LDA predicts that the (11-20) surface of CuPt-ordered GaP0.5As0.5 (R3m) (film 5.9 angstroms in thickness) (remark: doubtful: it includes the strain energy of another functional's geometry) has an E_surf of 0.92 J/m². r²SCAN gives the (11-20) surface of Ru2N (R-3m) (4.1 Å film) (remark: doubtful: it includes the strain energy of another functional's geometry) an E_surf of 1.80 J/m². RPBE gives the (001) surface of tetragonal KO4Br (I41/a) (film 13.0 angstroms in thickness) (remark: doubtful: it includes the strain energy of another functional's geometry) an E_surf of 0.07 J/m². PBE+D3 gives the (11-20) surface of trigonal InGaAlP3 (P3m1) (film 5.9 angstroms in thickness) (remark: doubtful: it includes the strain energy of another functional's geometry) an E_surf of 0.92 J/m². MACE-MPA-0 (machine-learned potential) predicts that the (11-20) surface of trigonal TlAlPAs (P3m1) (film 6.2 angstroms in thickness) has an E_surf of 0.48 J/m². PET-OMAD-S (machine-learned potential) gives the (100) surface of monoclinic NaScZn4N4 (P2/m) (film 17.3 angstroms in thickness) an E_surf of 0.73 J/m². PET-OMat-S+D3(BJ) (machine-learned potential) predicts that the (110) surface of cubic boron monoarsenide (F-43m) (film 10.2 angstroms in thickness) has an E_surf of 1.91 J/m². PET-OMat-S (machine-learned potential) gives the (100) surface of SrLaBi (I4/mmm) (4.9 Å film) an E_surf of 0.50 J/m².